Simulation summary

crystal & space group & method & magnetization M [Bohr magnetons per atom] \\
\hline
Pd$_{4}$Se & P$\bar{4}$2$_{1}$c & DFT-r2SCAN & 0.00 \\